First-principles data

| formula | space group | case | method | interatomic distance of the Si-Si neighbours stretched most by the load at 0% strain in shear [Å] | interatomic distance of the Si-Si neighbours stretched most by the load at 1.4% strain in shear [Å] | interatomic distance of the Si-Si neighbours stretched most by the load at 3.5% strain in shear [Å] | interatomic distance of the Si-Si neighbours stretched most by the load at 7% strain in shear [Å] | interatomic distance of the Si-Si neighbours stretched most by the load at 10.5% strain in shear [Å] |
|---|---|---|---|---|---|---|---|---|
| hafnium disilicide (HfSi2) | Cmcm | C49, cell axes c < a < b, shear loading in the (100)[001] system with the other stress components held at zero | DFT (r2SCAN) | 2.580 | 2.599 | 2.628 | 2.682 | 2.741 |